Simulation summary

Crystal; Symmetry; System; Method; Remark; Result
alpha-quartz silica; -; complex of silicon-site zirconium and an oxygen-site vacancy, charge -1, spin 1/2, about C1 symmetry, nucleus: Si with 4 O at 1.58 to 1.63 Å, 3.27 Å from the atom with the most spin; PBEsol on HSE06 geometries; the isotropic part lacks core polarization; "isotropic hyperfine constant a(²⁹Si) -17.0 MHz; silicon-29 dipolar hyperfine coupling constant (A∥ − A_iso)/2 -1.08 MHz"
reaction NH* → H* + N* on tetragonal MoSi2(112); -; -; non-spin-polarized r²SCAN+rVV10//rev-vdW-DF2; "the same calculation in rev-vdW-DF2 missed its lab check; these minima needn't be the lowest"; "forward energy barrier measured from the nearest reactant-side minimum along the reaction path 1.375 eV; reverse barrier height measured from the first local minimum past the saddle point 0.668 eV"
gaseous Rh(CO)2; -; name: dicarbonylrhodium; PBE0-D3(BJ)//ωB97X-D3(BJ); not checked against measurements; "vertical ionisation energy (VIE) 8.22 eV; EA_vert 1.36 eV; electron affinity (adiabatic) 2.01 eV; vertical detachment energy of the anion 2.29 eV"
(100)-oriented Si0.5Ge0.5 (2×1 reconstruction, starting termination of one H per dimer atom, subsequent HCl uptake of 0.8 nm⁻²); -; recoil ejection of Cl from the surface, 1.22 nm² slab at 0 K, outermost Cl launched along the outward normal, 1 bond to substrate Si; r2SCAN; Bader's method divides the host's own bonds unreliably; average QTAIM charge of the Si atoms directly bonded to it before the impulse 0.80 e
gaseous MoCp(NH2); -; name: amido(cyclopentadienyl)molybdenum; ωB97X-D3(BJ); -; "Mo partial atomic charge (Hirshfeld) 0.41 e; q_Hirshfeld(Cp) -0.20 e; total Hirshfeld charge of the coordinated NH2 group -0.21 e; Hirshfeld spin population on the Mo atom 1.76; Hirshfeld spin density on the cyclopentadienyl ligand 0.19; Hirshfeld spin on NH2 0.05"
gaseous Zr(NEt2)⁻; -; triplet, anion of: (diethylamido)zirconium; ωB97X-D3(BJ); -; "Zr partial atomic charge (Hirshfeld) -0.58 e; net Hirshfeld charge on the diethylamide ligand -0.42 e; Hirshfeld spin population on the Zr atom 1.93; Hirshfeld spin population of the diethylamido group 0.07"
copper; No. 225; substitutional Al-Ru pair (both on Cu sites), separated by 3.55 Å, their lattice sites by 3.57 Å, 4 host atoms adjacent to both, 108-site supercell; r2SCAN; this method missed its lab check on indium's pairs in Cu and Ag; E_b (positive if bound) 0.027 eV
the gas-phase reaction Y(nPr)3 → YH(nPr)2 + propene; -; -; PBE0-D3(BJ); not checked against measurements; "enthalpy change of the reaction at 298 K 114.1 kJ mol⁻¹; molar reaction entropy Δ_rS_m at 298 K and 1 bar 176 J/(mol K)"
CH3 on Mo(321); -; periodic surface cell of 1.11 square nanometres; rev-vdW-DF2; the surface itself rearranges; "Φ(θ = 12.6 nm⁻²) 4.09 eV; average net Bader charge on each adsorbate at 12.6 nm^-2 -0.48 e; Φ(θ = 13.5 nm⁻²) 3.95 eV; average net Bader charge on each adsorbate at 13.5 nm^-2 -0.48 e"
an O vacancy in amorphous In-Zn oxide (In:Zn = 1:5); -; 150-atom sample no. 6, Fermi level at the conduction band minimum, against ½O2; HSE06 (relaxed in HSE06); "a learned potential made the glass; not checked against measurements"; E_f + E_m (lowest formation energy, long-range migration barrier), q = +2 3.11 eV
aqueous [Ga(H2PO2)(H2O)5]²⁺; -; "octahedral, singlet, ligand bound by 1 O; ligand, in any protonation state: hypophosphite"; B3LYP-D4/C-PCM with no outer waters; -; "length of the O–H bond to the most positive H atom 0.974 Å; zero point energy E_ZP 406.5 kJ mol⁻¹; number of atoms directly bonded to the gallium atom 6"
gaseous GaEt3; -; name: triethylgallium (TEGa); B2GP-PLYP-D3(BJ)//ωB97X-D3(BJ); -; vertical ionisation energy (VIE) 8.77 eV
a single Au adatom on Ru(0001), with a full layer of H in fcc hollows; -; -; rev-vdW-DF2; the same calculation in r2SCAN+rVV10 missed its lab check on barriers; lowest hopping diffusion barrier 0.255 eV
gas-phase reaction Mo(N(CH3)2)4 → MoH(N(CH3)2)3 + CH3NCH2; -; -; CCSD(T)//PBE0-D3(BJ); "not checked against measurements; a ground state's spin is unsure"; molar reaction enthalpy at 298 K 181.6 kJ mol⁻¹
OH⁻-mediated In–N bond scission in the InN model cluster In(OH)F(H2O)-NHIn(OH)2(H2O) in water; -; hydrolytic pathway, 1 M etchant, 3 added explicit waters; LC-ωPBE-D3(BJ)/SMD//B3LYP-D4; "this method missed its lab check; includes the metal's uptake of water; the metal may hold too few waters; forms with a further bridge, which can be much lower, were left out"; "ΔG of the reactant complex vs. separated reactants (25 °C) -42.4 kJ mol⁻¹; transition-state Gibbs energy with respect to the separated reactants (In–N scission, 25 °C) 20.8 kJ mol⁻¹; ΔG(separated reactants → product complex) at 25 °C -29.1 kJ mol⁻¹"
rutile TiO2; P42/mnm; Cr on Ti's site; DD-RSH-CAM; "a charge may not be stable; this method missed its lab check"; maximum stable charge state, q_max 2 e
cyclo[CH(SiI3)CHCHCHCH] on Si-terminated IrSi(011) (axes b < a < c); -; -; r²SCAN+rVV10//rev-vdW-DF2; the same calculation in rev-vdW-DF2 missed its lab check; "adsorption energy E_ads (negative = bound) -2.35 eV; ΔE_f [HI(g)/SiH4(g)/CH4(g)/H2(g) reference] 2.14 eV"
amorphous In-Ga-Zn-O (In:Ga:Zn = 2:2:1); -; "O atom (of a hydroxyl; neighbours Zn at 2.01 Å (which has 4 O), In at 2.14 Å (6 O), In at 2.54 Å (6 O); H at 0.981 Å; 0.98 Å from the defect) at interstitial H (charge -1; as a hydroxyl; nearest metals Zn at 2.5 Å, In at 2.7 Å, Zn at 2.7 Å, In at 3.0 Å and Ga at 3.1 Å)"; r2SCAN; "not checked against measurements; a learned potential made the glass; metals trap two of the electrons, and in HSE06 such forms are almost never as stable as charge +1; without the cell's charged background, about 0.2 eV higher per unit of positive charge; with the core hole its sign may differ"; "initial-state O 1s core-level shift (CLS) from the mean O binding energy in the defect-free film 0.78 eV; O 1s binding energy shift in the initial-state approximation, relative to the same atom without the defect 1.68 eV"
amorphous In-Ga-Zn-O (In:Ga:Zn = 2:1:3); -; Zn atom (bonded to 4 O at 1.95 to 2.06 Å) (the higher in coupling of 2 such), sample 1, generated by quenching, no defect introduced; r²SCAN with semicore states; "such values missed their lab check; a learned potential made the glass"; ⁶⁷Zn quadrupole coupling C_Q (eQV_zz/h) 28.6 MHz
bare (110) face of RuAl; -; "Pt atom (in C8H12Pt; bonded to 3 C, and to Al and 2 Ru of the surface) of reacted Pt(MeCp)Me3 (split into C8H12Pt (on Al and Ru), CH3 (on Al and Ru) and H (on Ru)), coverage = 1.00/nm2"; r²SCAN ΔSCF on r²SCAN+rVV10 geometries; "not checked against measurements; other products may be lower; less sure for a transition metal in a compound"; "core-level Pt 4f7/2 binding-energy shift (relative to Pt bonded to 8 C in gaseous Pt(MeCp)Me3, after adding the adsorbate-free surface's work function) -2.05 eV; initial-state part of the Pt 4f7/2 shift (relative to Pt bonded to 8 C in gaseous Pt(MeCp)Me3, after adding the adsorbate-free surface's work function) 0.57 eV; final-state (screening) part of the Pt 4f7/2 shift (relative to Pt bonded to 8 C in gaseous Pt(MeCp)Me3, after adding the adsorbate-free surface's work function) -2.62 eV"
KNa2; P63/mmc; r2SCAN structure; PBEsol + Boltzmann transport with a constant relaxation time; "the same calculation in r2SCAN missed its lab check on Hall coefficients for a constant mean free path; a lower, magnetic state may exist"; "weak-field ordinary Hall coefficient at 295 K with the magnetic field along the a axis -4.05 ×10⁻¹⁰ m³/C; ordinary weak-field Hall coefficient at 295 K with the field along the c axis (negative for electron-like carriers) -2.81 ×10⁻¹⁰ m³/C; ordinary ⟨R_H⟩ (295 K, B → 0, orientation average) -3.64 ×10⁻¹⁰ m³/C"
CH3CH2CH2C adsorbed on the Rh(111) surface; -; -; rev-vdW-DF2; this method missed its lab check; reaction energy of formation from gaseous CH4 and gaseous H2 1.93 eV
gaseous Ge(OH)2; -; name: dihydroxogermanium; ωB97M-V//ωB97X-D3(BJ); -; "O 2p contribution to the orbital from which the electron is removed in vertical ionisation 38 %; Ge 4s contribution to the orbital from which the electron is removed in vertical ionisation 33 %; Ge 4p contribution to the orbital from which the electron is removed in vertical ionisation 23 %; r_rms (ionized orbital, vertical ionization) 1.7 Å"
gaseous TaCl2I⁺; -; doublet, cation of: dichloroiodotantalum; ωB97X-D3(BJ); -; "Ta partial atomic charge (Hirshfeld) 0.71 e; Hirshfeld partial charge on each chlorine atom 0.04 e; I partial atomic charge (Hirshfeld) 0.21 e; Hirshfeld spin population on the Ta atom 1.00; Hirshfeld spin population on each Cl atom 0.01; Hirshfeld spin population on the I atom -0.01"